AgNi3Ru2 (P4/mmm), constrained to the Fe2Ni3Ag lattice by PBEsol+SOC -> theoretical Eg 0.00 eV
AuYSTe (R-3m) by DFT (r2SCAN) -> effective mass of electrons 0.52 m_e
AlGa2P2As (I-4m2), ε_biax = -0.75% in the (001) plane by PET-OMAD-S (machine-learned potential) -> strain energy per atom 0.842 meV atom⁻¹, avg. in-plane stress (+ = tension) -0.863 GPa
Al3IrWTi (Amm2) by DFT (r2SCAN) -> crystallographic density Dx 9.425 g/cm³, mean NN distance 2.623 Å, a-axis length 4.180 Å, unit-cell parameter b 3.496 Å, unit-cell edge length c 12.17 Å, average distance from the Ir site to its 12 nearest neighbors 2.761 Å
BaCa5Ga2O2 (I4/mmm) by DFT-PBEsol -> electronic DOS in a window of about ±0.4 eV centered on the Fermi energy 0.465 states/eV per atom, Hill-averaged shear modulus GH 33.06 GPa, E_VRH 81.23 GPa, highest Gamma-point phonon wavenumber of the calculated cell 341.6 cm⁻¹, νH 0.229, longitudinal sound velocity vl (polycrystalline) 5.016 km/s
Na2ZrBr6 (Fm-3m) by DFT-PBEsol -> frequency of the lowest Γ-point optical mode (negative values denote imaginary frequencies) -72.99 cm⁻¹, direction-averaged optical dielectric constant 3.901, directionally averaged long-wavelength refractive index 1.975, optical birefringence (extraordinary minus ordinary) 0.000
osmium disilicide (Fm-3m), constrained to the FeSi2 lattice by AM05 (remark: without LO-TO splitting) -> ω_max(Γ) 428 cm⁻¹
Zn2CdRb2O4 (C2/m) by hybrid DFT (HSE06) -> theoretical Eg 2.51 eV
Ga2NP (R3m) by DFT (r2SCAN) -> a-axis length 3.524 Å, unit-cell edge length c 34.77 Å, crystallographic density Dx 4.914 g/cm³, mean NN distance 2.081 Å, shortest P–neighbor distance in the first coordination shell 2.247 Å, maximum first-shell P–neighbour separation r_max 2.343 Å
ZnNiSc2 (Fm-3m) by DFT (r2SCAN) -> electrical resistivity at 300 K 26.5 uOhm cm
ordered InAs0.25P0.75 (Pm-3m), +1% [110] uniaxial strain by DFT-PBEsol -> theoretical Eg 0.00 eV
Y2Ba2O5 (C2/m), -4.5% strain along [100], no Poisson relaxation by MACE-MPA-0 (machine-learned potential) -> strain energy per atom 17.68 meV atom⁻¹, longitudinal stress in uniaxial tension (+) or compression (−) -7.304 GPa
PdAg7 (Fm-3m), on the lattice of PdZn7 by DFT (r2SCAN) -> EPC constant λ 0.060, electronic mean free path at room temperature 103.4 nm
GaB2NP2 (P3m1) by DFT (r2SCAN) -> directionally averaged hole effective mass (harmonic mean) 0.362 m_e, Hill-averaged shear modulus GH 140.7 GPa, E_VRH 330.7 GPa, elastic stiffness constant C11 380.7 GPa, elastic stiffness constant C12 68.16 GPa
FePd3Mn4 (P4/mmm) by DFT (r2SCAN) -> magnetization M 2.52 μ_B/atom
BiCu2LaO2S2 (P4mm) by LC-ωPBE -> theoretical minimum direct band gap 6.123 eV
AlB2N3 (Imm2), under 4 GPa by DFT (r2SCAN) -> maximum first-shell B–neighbour separation r_max 1.630 Å, relative volume change -1.262 %
PtCaO3 (Cmcm) by DFT (LDA) (remark: doubtful: it includes the strain energy of another functional's geometry) -> heat of formation -1.96 eV per atom
InCsBr3 (Imm2) by DFT-PBEsol -> mean atomic volume 43.3 Å³/atom
gamma-cesium lead triiodide (Pnma), -2.4% [100] uniaxial strain by hybrid DFT (HSE06) -> theoretical minimum direct band gap 3.276 eV
TaSnGe2 (Pmc21) by OFR2 -> electronic DOS in a window of about ±0.2 eV centered on the Fermi energy 0.486 states/eV per atom
Sr6ZrO8 (Fm-3m), +3% uniaxial strain along [111] by hybrid DFT (HSE06) -> theoretical minimum direct band gap 5.159 eV
TiPtCoAl (F-43m) by DFT (r2SCAN) (remark: not the ground state) -> crystallographic density Dx 9.783 g/cm³, mean NN distance 2.627 Å, a-axis length 6.067 Å, average distance from the Pt site to its 8 nearest neighbors 2.627 Å
layered MoLiO2 (R-3m) by revTPSS -> mean atomic volume 9.0 Å³/atom
Mn2GeSe4 (Cmmm), constrained to the Mn2SnSe4 lattice by DFT (r2SCAN) -> mean NN distance 2.632 Å, average distance from the Ge site to its 6 nearest neighbors 2.610 Å
GaFe (Pm-3m) by hybrid DFT (HSE06) (remark: doubtful: the run may have ended in a false, metastable or unconverged electronic or spin state; without LO-TO splitting) -> ω_max(Γ) 158 cm⁻¹
AlReB4 (P6/mmm) by DFT (r2SCAN) (remark: without LO-TO splitting) -> ω_max(Γ) 859 cm⁻¹
KInO2 (P-3m1) by mBJ -> effective mass of electrons 0.44 m_e
WFeCa2O6 (Fm-3m) by PET-OMat-S (machine-learned potential) (remark: without LO-TO splitting) -> ω_max(Γ) 907 cm⁻¹
ordered Sn0.2Si0.7Ge0.1 (Cm) by PET-OMAD-S (machine-learned potential) -> compression modulus 72 GPa
Pb3SrS4 (R-3m), -0.5% [1-100] uniaxial strain by DFT-PBEsol (remark: doubtful) -> direction-averaged optical dielectric constant 10.87, directionally averaged long-wavelength refractive index 3.297
Zn2Li2Ca3P4 (P-3m1) by hybrid DFT (HSE06) -> heat of formation -0.97 eV per atom